Calculated properties

We ran r2SCAN+D3(BJ) on InGaAs2 in No. 65 (remark: doubtful: it includes the strain energy of another functional's geometry) and found that its energy of mixing from InAs and GaAs in the P42/mnm structure is 13.70 meV/atom.